Simulation summary

When P-3m1 BaMg2Sb2(0001) on I4/mcm TlInSe2(100) is calculated with r2SCAN+rVV10, the interfacial work of separation is 0.433 J m-2, the minimum atom–atom distance between film and substrate is 2.68 Å and the dipole-induced potential shift at the interface is -0.684 eV. When a K(110)/BaF<sub>2</sub>(111) stack is calculated with r2SCAN+rVV10, the metal–substrate distance is 2.66 Å. When rock-salt KF(100) on top of α-B<sub>6</sub>O(01-12) is calculated with r2SCAN+rVV10, the interfacial work of separation is 0.940 J m-2, the minimum atom–atom distance between film and substrate is 1.50 Å and the dipole-induced potential shift at the interface is -3.64 eV. We ran r2SCAN+rVV10 with HSE06 band edges on a Mo<sub>0.5</sub>W<sub>0.5</sub>Se<sub>2</sub>/WS<sub>2</sub> van der Waals heterostructure and found that its electron barrier from the bottom layer into the top layer is 0.114 eV.